When CdHg3Zn2Te6 (P1) is calculated with DFT-PBEsol, the mass per unit volume is 6.957 g/cc, the average nearest-neighbor distance ⟨d_NN⟩ is 2.691 angstrom, the cell parameter a is 7.767 angstrom, the b is 7.772 angstrom, the c-axis lattice parameter is 7.786 angstrom and the mean interatomic distance between cadmium and its 4 nearest neighbouring atoms is 2.804 angstrom.